Simulation summary

the gas-phase addition MoO2Br2 + SiH3N(CH3)2 → MoO(N(CH3)2)(SiH3O)Br2 / transition-state theory with Eckart tunneling on ωB97M-V//ωB97X-D3(BJ) (remark: not checked against measurements; may be far slower at low pressure) / log10 of the high-pressure-limit rate constant (cm³ molecule⁻¹ s⁻¹) at 100 °C: -19.6 / log10 of the high-pressure-limit rate constant (cm³ molecule⁻¹ s⁻¹) at 200 °C: -19.0 / log10 of the high-pressure-limit rate constant (cm³ molecule⁻¹ s⁻¹) at 300 °C: -18.5 / log10 of the high-pressure-limit rate constant (cm³ molecule⁻¹ s⁻¹) at 400 °C: -18.2
the gas-phase ligand exchange PtH(CH3)2Cp + BH3 → PtH2(CH3)Cp + BH2CH3 / transition-state theory with Eckart tunneling on r2SCAN-D4//ωB97X-D3(BJ) (remark: not checked against measurements; a lower saddle may exist) / log10 of the high-pressure-limit rate constant (cm³ molecule⁻¹ s⁻¹) at 100 °C: -21.0 / log10 of the high-pressure-limit rate constant (cm³ molecule⁻¹ s⁻¹) at 200 °C: -19.4 / log10 of the high-pressure-limit rate constant (cm³ molecule⁻¹ s⁻¹) at 300 °C: -18.4 / log10 of the high-pressure-limit rate constant (cm³ molecule⁻¹ s⁻¹) at 400 °C: -17.7